hybrid DFT (HSE06) run on Ca2Pd3AuSi4 [P-4m2], neutral Pd vacancy (site 1 of 3), 40-atom cell, from the pure elements (remark: doubtful: it includes the strain energy of another functional's geometry) finished: defect formation energy = 2.47 eV
DFT (r2SCAN) run on BaSr2Mn2Si4O14 [C2], neutral Si vacancy (site 2 of 2), 46-atom cell, from the pure elements (remark: doubtful) finished: defect formation energy = 10.79 eV
hybrid DFT (HSE06) run on Hf4CN3 [C2/m], neutral N vacancy (site 1 of 4), 48-atom cell, from the pure elements (remark: doubtful: it includes the strain energy of another functional's geometry) finished: defect formation energy = 3.30 eV
PET-OMAD-S (machine-learned potential) run on TiNbMoAl5 [P4/mmm], neutral Al vacancy (next to 6 Al, 2 Mo, 2 Nb and 2 Ti), 32-atom cell, from the pure elements finished: defect formation energy = 2.08 eV